* eta-Nb3Ni2Si(100) surface, non-spin-polarized: DFT-r2SCAN surface energy γ 2.8 J/m2
* monoclinic Cs8FH7S4Se3(120) surface in Pm: r2SCAN+rVV10 surface energy γ 0.2 J/m2
* rhombohedral ordered IrAsTe0.375Se0.625(01-12) surface in R3: r2SCAN+rVV10 surface energy γ 1.5 J/m2
* hexagonal YNi3B2 (yttrium nickel boride) in P6/mmm, (11-22) surface plane, non-spin-polarized: DFT-r2SCAN surface energy γ 1.8 J/m2